Compound; Space group; Theory; Result
scheelite-type PbWO4; I41/a; DFT-r2SCAN; "a-axis lattice thermal conductivity at 300 K (r2SCAN, phonon BTE) 1.48 W/mK; κ_ph(300 K) parallel to b from the Peierls–Boltzmann equation at the r²SCAN level 1.48 W/mK; lattice thermal conductivity along [001] at 300 K obtained by solving the BTE with r2SCAN force constants 1.39 W/mK; mean free path above which phonons carry half of the heat at 300 K (Boltzmann transport, r²SCAN) 4.0 nm; r2SCAN-BTE orientationally averaged lattice thermal conductivity at 300 K in the isotopically pure limit 1.45 W/mK; fractional four-phonon contribution to the inverse lifetime of heat-carrying phonons at 300 K from Boltzmann transport theory at the r2SCAN level 16.9 %"
LiInTi2O6; Pmc21, orthorhombic; DFT-r2SCAN; "crystallographic density D_x 4.97 g cm⁻³; ΔE vs. competing phases 29 meV per atom; cohesive energy of the solid 5.83 eV atom⁻¹"
Nb3WTe7Se; R3m, rhombohedral; DFT-r2SCAN; "ω_p,mid/ω_p,max (principal values) 1; flat-surface absorptance averaged over the solar spectrum 63 %; luminous transmittance in daylight (10 nm film) 31 %; −ε′/ε″ (633 nm) 0.00; optical reflectivity at a wavelength of 633 nm 39 %; absolute reflectance anisotropy between polarizations at 633 nm 3 points"
RaTaO3; Pm-3m, cubic; r²SCAN, from the optical spectrum; intraband plasma energy ħω_p 4.76 eV